When Heusler Ni2TaGa is calculated with r²SCAN, the dissimilarity of the filled nickel d states to those of palladium is 0.48 eV.
We ran r²SCAN on Zr2Ni7 in C2/m and found that its dissimilarity of the filled nickel d states to those of palladium is 0.67 eV.
When WRe2Ni in Cmcm, #63 is calculated with r²SCAN, the dissimilarity of the filled nickel d states to those of palladium is 0.48 eV.
We ran r²SCAN on NiZn2 in P4/mmm, #123 and found that its dissimilarity of the filled nickel d states to those of palladium is 0.83 eV.